r2SCAN+rVV10 run on rhombohedral LaAlO3 in R-3c finished: hole self-trapping energy = 0.35 eV, depth of the hole polaron level = 1.25 eV
r2SCAN run on BaBiO2Cl in Cmcm, orthorhombic finished: hole self-trapping energy = 0.35 eV, depth of the hole polaron level = 1.90 eV